Computed values

compound  space group  case  theory  remark  result  observed
Ti2SnN  R-3m  -  HISS  -  density of states within about 0.2 eV of the Fermi energy 0.449 states/eV per atom; Fermi velocity averaged over the Fermi surface 5.645 10⁵ m/s  -
Ge3Si2C  P3m1  (10-10) biaxial strain, ε = +1%  SG4  -  atomic volume 18.1 Å³/atom  -
SnTe3  P4/mmm  -  DFT-LDA  doubtful: the k-mesh, or the interpolation on it, may be too coarse  density of states within about 0.2 eV of the Fermi energy 0.485 states/eV per atom; Fermi velocity averaged over the Fermi surface 9.980 10⁵ m/s  -
Be3MgTe4  P-43m  -  GFN1-xTB (tight binding)  -  atomic volume 22.6 Å³/atom  -
Sr2OTe  P4/nmm  -  r²SCAN  -  atomic volume 27.2 Å³/atom  -
chalcopyrite BeSiN2  -  -  HSE  -  formation energy per atom -1.31 eV per atom  -
CsC2O2  C2/m  +2.4% uniaxial strain along [010]  N12-SX  -  calculated min. direct gap 4.354 eV  -
MgSc3O  Pm-3m  +4.5% shear deformation between [110] and [001]  SevenNet-l3i5 (machine-learned potential)  -  strain-induced change in total energy 5.064 meV atom⁻¹; stress in shear 2.006 GPa  -
ScAsTe  P4/nmm  -  HSE  -  density of states within about 0.2 eV of the Fermi energy 0.271 states/eV per atom  -
Mg3Hf4Zr2  P-1  -  HSE  -  atomic volume 23.1 Å³/atom  -
Mg2PdGa3  Pmm2  -  r2SCAN+rVV10  doubtful  density of states within about 0.2 eV of the Fermi energy 0.254 states/eV per atom  -
Mn3Co  Pm-3m  on the lattice of Mn3Ir  DFT-LDA  -  density of states within about 0.2 eV of the Fermi energy 1.546 states/eV per atom; Fermi velocity averaged over the Fermi surface 2.568 10⁵ m/s; max. atomic spin moment m_s 0.000 μB; spin polarization near the Fermi level -21.12 %  -
Ba2Ag2S2Se  C2/m  -  N12  -  bulk modulus B 25 GPa  -
InAl4AsSb4  R3m  -0.75% uniaxial strain along [11-20]  GGA-PBEsol  -  atomic volume 28.8 Å³/atom  -
LaScNi2Sn2  P-3m1  pressure: 1 GPa  HISS  -  calculated band gap E_g 0.00 eV  -
Pb3MoO6  R-3  -  PET-OMat-S (machine-learned potential)  -  bulk modulus B 78 GPa  -
WTi5N3  P3m1  using the WMo5N3 cell parameters  r²SCAN  -  density of states within about 0.2 eV of the Fermi energy 0.884 states/eV per atom  -
SrMgAuAg  R3m  -  GGA-PBEsol  -  atomic volume 24.7 Å³/atom  -
GaSb2BP4  Pm  -  HSE  -  calculated band gap E_g 1.42 eV  -
Te  Pm-3m  -  r²SCAN  -  ρ_calc 6.549 g/cm3; average nearest-neighbor distance 3.187 Å; a 3.187 Å; shortest Te–X distance (X any atom) 3.187 Å  Te (hcp): density = 6240 kg/m³, or 6.24 g/cm³
Ba2SrNa  P4mm  -  PET-MAD-S 1.6 (machine-learned potential)  -  atomic volume 56.0 Å³/atom  -
ZrIn2Ga  P4/mmm  -  optB86b-vdW  -  formation energy per atom -0.28 eV per atom  -
CaPdAl6  P4/mmm  (001) biaxial strain, ε = -0.8%  r²SCAN  without LO-TO splitting  highest-frequency Γ mode without LO–TO splitting 398 cm-1  -
Pb3SnSe3Te  R3m  -  B1WC  -  calculated min. direct gap 0.762 eV  -